Computed values

With ωB97X-D3(BJ), we obtain for the transition state for gas-phase ligand exchange between BHCl₂ and SiH₄ to give BH₂Cl and SiH₃Cl (via the spin-singlet route) a Si-Cl distance (forming bond) of 2.36 angstrom and a MBO of the forming Si–Cl bond of 0.57.
Calculations on the reaction of gaseous SiH₂Cl₂ with SiH₄ to give two molecules of SiH₃Cl with ωB97X-D3(BJ) yield an internuclear separation of the reacting Si–Cl bond in the first reactant of 2.04 angstrom, a MBO of the reacting Si–Cl bond in reactant 1 of 1.18, an atomic charge of Si in the first reactant from Hirshfeld population analysis of 0.35 e, a second reactant's reacting Si–H bond length of 1.48 angstrom, a MBO(Si–H) for the reacting bond in the second reactant of 0.96 and a net atomic charge of Si in the second reactant from Hirshfeld analysis of 0.29 e.